Calculated properties

ScAuF4 [R-3m] was studied in PET-MAD-S 1.6+D3(BJ) (machine-learned potential), where its elastic modulus C11 equals 128.7 GPa, its elastic modulus C12 equals 109.4 GPa, its elastic modulus C13 equals 83.06 GPa, its elastic modulus C33 equals 151.7 GPa and its elastic modulus C44 equals -88.15 GPa.
AuP2SbSe6 [C2] was studied in PBEsol+D3 (remark: doubtful: it includes the strain energy of another functional's geometry), where its E_form equals -0.04 eV atom⁻¹.
ordered BeI1.25Br0.75 [P1] (pressure: 1.5 GPa) was studied in r2SCAN+D3(BJ), where its d_max from Be to its first coordination shell equals 2.403 angstrom and its volumetric strain equals -10.74 %.
ZrSiC2 [P63mc] was studied in PBE (remark: without LO-TO splitting), where its top zone-centre optical mode equals 784 1/cm.
CaMn3V4O12 [Im-3] was studied in LDA, where its net magnetization equals 0.90 μB/atom.
Within PBE, TaScBa2O6 [P4/mmm] (under biaxial strain of -3.6% in the (001) plane, other dimensions fixed) is found to have a lowest zone-centre optic mode frequency (negative when imaginary) of 95.14 1/cm.
Within PBEsol, V2WMo2C5 [R-3m] (on the lattice of V2WNb2C5) is found to have an average nearest-neighbor distance of 2.135 angstrom and a ⟨d⟩ from the Mo site to its 6 NNs of 2.184 angstrom.
TaMgO3 [Pm-3m] was studied in CHGNet 0.3.0 (machine-learned potential), where its lowest zone-centre optic mode frequency (negative when imaginary) equals -275.3 1/cm.
PdTe2 [P-3m1] (at 8 GPa) was studied in LAK, where its D(E) averaged from about 0.2 eV below to about 0.2 eV above E_F equals 0.445 states/eV per atom and its average band velocity magnitude at E_F equals 7.453 10⁵ m/s.
Within HSEsol, SnO2 [C2221] is found to have a theoretical minimum direct band gap of 3.658 eV. In experiments on SnO2 (P42/mnm), the band gap is 3.6 eV (bulk).
Within PBE, ReWS4 [P-6m2] is found to have a D(E) averaged from about 0.2 eV below to about 0.2 eV above E_F of 0.533 states/eV per atom, a spin polarization near the Fermi level of 19.72 % and a highest spin moment of any atom of 0.367 μB.
Cd2K4CS2 [P4/mmm] (pressure: 0.5 GPa) was studied in PBEsol, where its D(E) averaged from about 0.2 eV below to about 0.2 eV above E_F equals 0.498 states/eV per atom.
SnPbSTe [Pmmn] was studied in LDA (remark: doubtful: it includes the strain energy of another functional's geometry), where its E_form equals -0.38 eV atom⁻¹.
NaLiTa2O6 [Pmm2] was studied in PBE (remark: doubtful), where its hole effective mass (harmonic mean over directions) equals 1.732 m_e.
Within r2SCAN, SnHfSi2O8 [P2] (remark: doubtful) is found to have a hole effective mass (harmonic mean over directions) of 2.482 m_e.
Within PBE, Al3P2As [P3m1] (+1% strain along the [0001] axis, no transverse cell relaxation) is found to have an average nearest-neighbor distance of 2.417 angstrom, a distance from phosphorus to the closest atom in its first coordination shell of 2.407 angstrom and a d_max from P to its first coordination shell of 2.411 angstrom.